DFT results

## LiMgPtSb [F-43m]
r2SCAN meta-GGA results
Poisson's ratio (Hill average): 0.340
longitudinal speed of sound in a polycrystal: 4.044 km/s
transverse speed of sound in a polycrystal: 1.990 km/s
elastic Debye temperature: 258.6 K